Computed values

crystal; theory; theoretical E_gap [eV]
beta-HfNBr; HSE06; 2.79